compound  space group  system  method  remark  IP [eV]
CsRhSe2  P-3m1  (11-20) surface, 9.7 Å film  hybrid DFT (HSE06)  -  3.42
scandium thiophosphate  -  neutral point defect Va(S) (site 4 of 4) in a sheet, 36-atom supercell  DFT-PBEsol  doubtful  6.16
rhombohedral Na2O6TeZr(11-20) surface  R-3  film thickness 5.5 Å  DFT-PBEsol  -  6.02
AlP3  -  (10-11) thin film, ~10 Å thick, outermost Al replaced by Ga  HISS  doubtful: this k-mesh is coarse for a metal  5.09